Calculated properties

HSE06+SOC run on S2Sb2Se (Pnma), free holes finished: Seebeck coefficient at 600 K (doping 1e+18 per cm³) = 479 μV/K, Seebeck coefficient at 600 K (doping 1e+19 per cm³) = 289 μV/K, Seebeck coefficient at 600 K (doping 1e+20 per cm³) = 139 μV/K, Seebeck coefficient at 600 K (doping 1e+21 per cm³) = 77 μV/K
r²SCAN+SOC run on BiO5SrV (P-1), free holes finished: Seebeck coefficient at 300 K (doping 1e+18 per cm³) = 640 μV/K, Seebeck coefficient at 300 K (doping 1e+19 per cm³) = 443 μV/K, Seebeck coefficient at 300 K (doping 1e+20 per cm³) = 250 μV/K, Seebeck coefficient at 300 K (doping 1e+21 per cm³) = 92 μV/K
r²SCAN+U run on MgMnO5Si (P-1), 300 K finished: lattice thermal conductivity = 3.3 W/(m K), isotopically pure lattice thermal conductivity = 3.3 W/(m K), lattice thermal conductivity in 100 nm grains = 3.1 W/(m K), lattice thermal diffusivity = 1.2 mm²/s, isochoric heat capacity = 2.80 MJ/(m³ K), heat capacity weighted anharmonic linewidth percent of frequency = 5.8
r²SCAN+U run on YMn3(BO3)4 (R3), at 300 K finished: cubic forces at classical thermal displacements percent of harmonic = 13, four phonon percent of heat carrying phonons scattering = 6, tunnelling percent of conductivity = 16